We ran PBEsol with a finer k-mesh on r2SCAN+rVV10 geometries on the Ir(111)/w-Al₀.₆₇Sc₀.₃₃N(0001)/Ir(111) capacitor in short circuit (8 cation planes thick, ordered alloy with zigzag chains of the rarer cation, fcc Ir strained to fit the film, abrupt single-domain model, polarized from bottom to top, with one N vacancy in the outermost layer at the top interface, one per 55 Å², neutral cell) (remark: not checked against measurements) and found that its vacancy creation energy referred to N₂ at 0 K, with no correction is 2.00 eV.

We ran harmonic transition-state theory on rev-vdW-DF2 on the reaction Ru(Me-amd)2(CO)2* → Ru(Me-amd)(CO)2* + Me-amd* on Al-terminated RuAl(100) precovered with 14.9 Al per nm² (1.61 nm² cell, Me-amd: N,N'-dimethylacetamidinate) (remark: this method missed its lab check on clean surfaces' barriers; the surface itself rearranges; the layer is metastable; DFT didn't follow the whole path; may be too fast, as any rise to the separated fragments isn't counted) and found that its log10 k_fwd (s⁻¹) at 200 °C is 5.7, its log10 k_fwd (s⁻¹) at 300 °C is 6.7, its log10 k_fwd (s⁻¹) at 400 °C is 7.5 and its log₁₀ of the surface reaction probability per collision from the gas phase at 300 °C is 0.0.

We ran rev-vdW-DF2 on CH₃CH* → CH₂CH* + H* on the Al-terminated Ni₂Al₃(101̄1) surface and found that its C-H bond length in the transition state (breaking bond) is 1.77 angstrom, its imaginary frequency of the transition state (magnitude, rigid slab) is 656 1/cm, its q_ads(TS), net Bader charge is -1.55 e and its ZPE correction to the forward barrier is -0.16 eV.

We ran r²SCAN on interstitial N in monoclinic ZrO2 (space group P21/c) (net spin 0 μB at charge +1 and 1 μB at charge 0, in a metastable form at charge +1) (remark: one charge is never the lowest (negative U)) and found that its ΔQ in the one-dimensional configuration coordinate diagram (+1/0) is 6.48 amu^½ Å and its maximum displacement of any atom between the q = +1 and q = 0 geometries is 0.97 angstrom.

We ran optB86b-vdW on r2SCAN geometries on vacancy-mediated migration of Mo in NbSi₂ (space group No. 180) (occupying the Nb lattice site, associated with a missing Nb atom) (remark: the same calculation in r2SCAN missed its lab check; an upper bound) and found that its diffusion activation energy at constant vacancy concentration is 4.80 eV.

When the reaction N(surface) + 3 HF(g) → 3 F(surface) + NH3(g) on AlN(0001) with a 3:4 F:top-layer Al ratio, after substitution of 2.0 N nm⁻² by 3 F apiece (lateral cell area of 1.00 nm²) is calculated with HSE06//r2SCAN+rVV10 (remark: not checked against measurements; a rebuilt layer, which a real surface needn't reach; the polar slab has an unscreened field), the ΔE_r averaged over coverage from 0 to this value is -4.12 eV and the mean energy of reaction for raising the coverage from 1.0 per nm² to this value is -4.36 eV.

When Ge dangling bond back-bonded to three Ge atoms, plus added OH, near the HfO₂/Ge(001) interface (0.6 Å deep in Ge, interface 2, bottom Ge(001)/HfO₂ interface) is calculated with HSE06 (remark: one site in one model; one charge is only metastable; a lower structure may be missing; the passivant also bonds to other atoms; the passivant doesn't stay bonded at the defect; the defect moves or rebonds away from this site; a nearby site is lower; a lower state of another sort isn't counted; its depth differs with its charge; this method missed its lab check), the E_t − E_v (0/-2), Ge is 1.05 eV.

We ran r2SCAN+rVV10 on rescaled rev-vdW-DF2 geometries on gallium replacing one tantalum atom 0.9 Å below the nitrogen-terminated (101̄1) face of ε-phase TaN (remark: the same calculation in rev-vdW-DF2 missed its lab check on pure metals; metastable, as a structure with a displaced host atom lies lower) and found that its ΔE for host + GaH₃(g) → host with Ga in place of one Ta + 3/2 H₂(g) + Ta(s) is 0.93 eV and its energy of the impurity at this site relative to the same kind of site 3.3 Å deep (negative means more stable here) is -1.05 eV.

When MgZnO₂(Pmc21):Zr_Zn 6.25%, 1.3×10²¹ cm⁻³ (ordered alloy, periodically repeated neutral dopants, lattice constants fixed at the undoped r2SCAN values, no SOC) is calculated with TASK on r2SCAN geometries (remark: not checked against measurements), the average energy above the valence band maximum of the Zr d level in the conduction band is 6.29 eV, the lower edge of the resonant Zr d level in the CB with respect to the VBM is 5.66 eV, the top of the Zr d states in the conduction band, measured from the valence band maximum is 6.98 eV, the Zr d-level filling in the conduction band is 0.0 % and the Zr-projected weight of the Zr d resonance in the conduction band is 59 %.

We ran HSE06 ΔSCF on an O atom (bonded to 1 Zn at 1.94 Å, 1 Ga at 1.99 Å and 1 In at 2.19 Å; 3.1 Å from the defect's centre; 2.7 Å into the amorphous In3GaZn2O8 from the interface) at an O vacancy with added N (charge -1; 0.1 Å into the amorphous In3GaZn2O8 from the interface) in a stack of amorphous Al2O3 on amorphous In3GaZn2O8 (remark: atoms' shifts narrowly missed their lab check; one small model of the interface) and found that its O 1s core-level shift (CLS) referenced to the same atom in the defect-free cell is -0.32 eV.

When Lu₂Ni₂Al (space group No. 71) ((110) single crystal, in-plane transport perpendicular to [11̄1], fully diffuse surface scattering (p = 0)) is calculated with r2SCAN + a Boltzmann size-effect model (remark: not checked against measurements; its bulk resistivity comes from a calculation that missed its lab check), the 295 K resistivity of a 5 nm-thick film is 47.8 μΩ cm, the 295 K resistivity of a 10 nm-thick film is 37.8 μΩ cm and the 295 K resistivity of a 20 nm-thick film is 32.5 μΩ cm.

When the aqueous cleavage of the Hf-O bond of HfF3-OSi(OH)3 (a cluster model of a silicate of Hf) by H2O2 (keeping its O-O bond) (3 further explicit waters, etchant at 1 mol/L, a path on which the metal first binds the new group) is calculated with LC-ωPBE-D3(BJ)/SMD//B3LYP-D4 (remark: this method missed its lab check; includes the metal's uptake of water; the metal may hold too few waters; forms with a further bridge, which can be much lower, were left out), the G(TS2, 2 H transfers) − G(separated reactants) at 25 °C is -36.0 kJ mol⁻¹ and the relative Gibbs energy of TS3 (Hf-O scission, 25 °C, separated reactants = 0) is -27.5 kJ mol⁻¹.

When cleavage along the (110) plane of BaTiO₃ (space group No. 99) (tetragonal perovskite structure, a cut that shares one atomic plane's atoms between the two sides, with O outermost on both sides, reconstructed in a cell of 6.96 × 6.96 Å at 107°) is calculated with PBEsol on rescaled r2SCAN geometries (remark: not checked against measurements; in r2SCAN the structure is unstable, or nearly so, even before it's strained; may depend on the slab's thickness), the relaxed cleavage energy (sum over both faces, most stable structure found in r2SCAN) is 2.29 J/m².

We ran PBEsol on rescaled r2SCAN geometries on an unsupported 1.11-nm-thick nanosheet with (0001) faces, made of MoP (space group No. 187) (7 atomic planes, Mo termination on each side, ordered Cl adsorption on the top surface at 5.5 atoms nm⁻², [112̄0] transport at 300 K) (remark: not checked against measurements; the adsorbed atoms are so close that they probably repel and overlap) and found that its Sharvin conductance per unit width is 8.26 G₀/nm, its Sharvin conductance per unit area is 0.579 ×10¹⁵ S/m², its Sharvin conductance per unit area relative to the bulk value is 0.922, its electrical conductivity normalized to the bulk value for the same constant relaxation time is 0.393 and its G_bal/G_bal,clean along the same crystal direction is 0.849.

When Feᵢ diffusion in CoSi₂ (space group No. 225) is calculated with r²SCAN, the Bader charge on Fe at the saddle point is -0.15 e, the Fe magnetic moment at the saddle point is 1.99 μB, the relaxation volume at the saddle point is 11.0 Å^3, the shortest Fe–Si separation in the transition-state geometry is 2.22 angstrom and the shortest Fe–Co separation in the transition-state geometry is 2.83 angstrom.

We ran HISS on an As vacancy plus H close to the interface between Al₂O₃ and the cation-terminated (001) face of In₀.₅Ga₀.₅As (7.9 Å below interface 1 on the In₀.₅Ga₀.₅As side, top Al₂O₃/cation-terminated In₀.₅Ga₀.₅As(001) interface) (remark: one site in one model; shallow levels aren't counted) and found that its stable charge state at the VBM of In₀.₅Ga₀.₅As is 2 e and its stable charge state at the CBM of In₀.₅Ga₀.₅As is 0.00 e.

We ran LDA on PBEsol geometries on amorphous Ni₆₀Al₁₅O₂₅ (a-Ni₆₀Al₁₅O₂₅) (melt-quenched, aligned starting moments) (remark: its elements have begun to separate, so it may depend on the cell's size; a learned potential made the glass) and found that its electronic density of states at the Fermi energy is 1.1 states/(eV atom).

When an ordered monolayer of the phosphonic acid C18H39O3P (R-PO(OH)2 → RPO3H* + H*, R = octadecyl, H* on a surface anion) on uncoated GaN(101̄0) substrate (surface density 2.43 molecules per nm², 2 in each cell) is calculated with r2SCAN+rVV10 on rev-vdW-DF2 geometries (remark: this kind of calculation missed its lab check; such changes were mostly too negative; protons moved, so the layer isn't quite the equation's product), the ΔWF upon coating (vacuum-level offset, band bending not included) is 0.80 eV.

When BH₃ adsorbed on the Mo(321) surface with 1.8 preadsorbed acetylacetonate ligands per nm² (1.67 nm² cell, acac: acetylacetonate) is calculated with optB88-vdW//rev-vdW-DF2 (remark: the same calculation in rev-vdW-DF2 missed its lab check on clean surfaces; the layer has a lower arrangement that the search missed), the adsorption energy E_ads (negative = bound) is -2.78 eV.

When a Zn atom (bonded to 4 O; 3.01 Å from the defect) at an O vacancy holding one H (charge -1; as H on metal; the missing O was bonded to 1 In, 1 Ga and 1 Zn; nearest metals Zn at 2.2 Å, Ga at 2.2 Å, In at 2.5 Å, Ga at 2.8 Å and Zn at 3.1 Å) in non-crystalline In–Ga–Zn oxide with [In]:[Ga]:[Zn] = 1:4:1 is calculated with r²SCAN (remark: not checked against measurements; a learned potential made the glass; it may ionize in a larger cell; metals trap two of the electrons, and in HSE06 such forms are almost never as stable as charge +1; without the cell's charged background, about 0.2 eV higher per unit of positive charge; with the core hole its sign may differ), the ΔE_B(Zn 1s, initial state) with respect to the pristine-film Zn average is 0.15 eV and the Zn 1s binding energy shift without final-state effects, relative to the same atom in the absence of the defect is 0.13 eV.

When Au on Si's site next to N on Si's site in diamond cubic Si (space group Fd-3m) (net spin 1 μB at charge +1 and 2 μB at charge 0) is calculated with HISS (remark: the spin is unsure; from an extrapolated curve; such barriers missed their lab check, and real ones can be far lower), the classical hole capture barrier at charge 0 from the configuration coordinate diagram is 0.03 eV.

When an O atom (in CO; bonded to C) of the adsorbed product of the step W(CO)6 → W(CO)5* + CO* on bare TiN(100) (coverage 0.86 per nm²) is calculated with r2SCAN+rVV10 (remark: the program warned about the relaxation's electronic state; the product may have lower forms), the r(O-C) is 1.13 angstrom and the height above the topmost non-hydrogen atom of the adsorbate-free surface is 3.2 angstrom.

When the reaction AlH(dmap)* → AlH* + dmap* on Al/Cu-terminated θ-CuAl2(101) (dmap: 1-dimethylamino-2-propoxide) is calculated with optB88-vdW//rev-vdW-DF2 (remark: this method puts whole depositions too far uphill), the energy of reaction with all species adsorbed separately is 0.60 eV.

When a surface Ge atom (bonded to H, Si and Ge, and to S of the adsorbate; 0.1 Å below the adsorbate-free surface's top heavy atom) beside reacted SF4 (split into F3S (on Ge) and F (on Si)) on H-terminated Si₀.₅Ge₀.₅(100)-(2×1) (one H per dimer atom) (at a coverage of 0.82/nm²) is calculated with r2SCAN+rVV10 (remark: one random arrangement of the alloy; other products may be lower), the r(Ge-H) is 1.55 angstrom, the r(Ge-Si) is 2.40 angstrom, the bond length d(Ge-Ge) is 2.42 angstrom and the Ge(surface)-S(adsorbate) bond distance is 2.33 angstrom.

We ran r2SCAN+rVV10//rev-vdW-DF2 on the surface reaction C2(ad) → 2 C(ad) on the (Si,Ti)-terminated Ti₅Si₃(0001) slab (remark: the same calculation in rev-vdW-DF2 missed its lab check; run without spin, with rev-vdW-DF2's change with spin added; the program warned about an electronic state; an adsorbed atom has sunk below the surface) and found that its transition-state energy relative to the adsorbed reactant is 0.42 eV.

We ran r2SCAN+rVV10//rev-vdW-DF2 on SiCl4 adsorbed on Si-terminated PtSi(011) (axes b < a < c) precovered with 5.1 F per nm² (1.58 nm² cell) (remark: the same calculation in rev-vdW-DF2 missed its lab check on clean surfaces) and found that its adsorption energy E_ads (negative = bound) is -0.44 eV and its change in adsorption energy relative to the clean surface (positive = weaker binding) is 0.00 eV.

We ran transition-state theory on CCSD(T)//PBE0-D3(BJ) on the gas-phase reaction TaF4(NMe2) → TaHF4 + MeN=CH2 (remark: not checked against measurements; the saddle lies below the separated products) and found that its log10 k∞ (s⁻¹) at 400 °C is -1.4.

When an O atom (bonded to C and Si, and to Ga of the surface; one of 2 alike) of intact adsorbed Si(OEt)4 on bare GaAs (110) substrate (at a coverage of 0.74/nm²) is calculated with r2SCAN ΔSCF on r2SCAN+rVV10 geometries (remark: its lab check passed, but had no case like this), the O 1s core-level binding energy (CLBE, from the surface's pre-adsorption vacuum level, aligned to one measured peak) is 538.06 eV.

We ran PBEsol on HSE06 geometries on Ga-site Fe in beta-Ga₂O₃ (charge -1, spin 2, on the Ga site with 6 O at a mean 2.00 Å, about Cs symmetry, nucleus: Ga with 4 O at 1.80 to 1.88 Å, 3.28 Å from the atom with the most spin, mean of 2 alike) and found that its e²qQ/h for ⁶⁹Ga is -19.7 MHz and its net spin within the atom's Voronoi cell is 0.004 electrons.

When an O interstitial in ZrC (space group No. 225) (lowest-energy site, O kicks out C and occupies its site, O coordinated by 6 Zr and 1 C, host C displaced off-lattice, O referenced to H₂O with H₂ as by-product) is calculated with PBEsol on rescaled r2SCAN geometries (remark: not checked against measurements), the solution energy without ZPE correction is 1.58 eV and the solution energy E_sol with r²SCAN ZPE is 1.35 eV.

We ran r²SCAN on a Pd₂Al₃(101̄0) slab (space group No. 164) (D513 structure, 18.2 Å slab, relaxed in the 1×1 cell, cut between atomic planes 1.22 Å apart, with Al outermost on one side and Pd and Al on the other) and found that its workfunction (on the side cut with Al outermost) is 3.98 eV and its workfunction (on the side cut with Pd and Al outermost) is 4.31 eV.

When a C atom (in C9H15Pt; bonded to H, 2 C and Pt; one of 4 alike) of the adsorbed product of the step Pt(MeCp)Me3 → C9H15Pt* + H* (Pt(MeCp)Me3 dissociates at a C-H bond of the ring's methyl) on (0001) face of ruthenium with 25% of its hcp hollows filled by oxygen in a 2×2 superstructure (at a coverage of 0.99/nm²) is calculated with r2SCAN ΔSCF on r2SCAN+rVV10 geometries (remark: not checked against measurements; the product may have lower forms), the core-level C 1s binding-energy shift (relative to C bonded to H, 2 C and Pt in gaseous Pt(MeCp)Me3, C-C 1.43 Å, C-Pt 2.33 Å, after adding the adsorbate-free surface's work function) is -0.22 eV, the initial-state part of the C 1s shift (relative to C bonded to H, 2 C and Pt in gaseous Pt(MeCp)Me3, C-C 1.43 Å, C-Pt 2.33 Å, after adding the adsorbate-free surface's work function) is 1.50 eV and the final-state (screening) part of the C 1s shift (relative to C bonded to H, 2 C and Pt in gaseous Pt(MeCp)Me3, C-C 1.43 Å, C-Pt 2.33 Å, after adding the adsorbate-free surface's work function) is -1.72 eV.